DFT results

compound	symmetry	case	functional	remark	result
otherwise H-covered Si0.5Ge0.5(001)-2×1	-	band of the umbrella of SiH3 bonded to Si (2 modes per cell) at the reacting site after the step Si2H6(g) → SiH3* + SiH3* (at the two atoms of one dimer (bare Si and bare Si)), 2.5 nm² cell	PBEsol	not checked against measurements; the product may have lower forms	out-of-plane IR intensity per cell 170 km/mol
diamond cubic Si	Fd-3m	C on Si's site next to Zn on Si's site, charge -1, spin 1/2, about Cs symmetry, nucleus: Si with 4 Si at 2.36 to 2.37 Å, 3.88 Å from the atom with the most spin, mean of 2 alike	DD-PBE0 on HSE06 geometries	-	N↑ − N↓ in the atom's Voronoi cell 0.016 electrons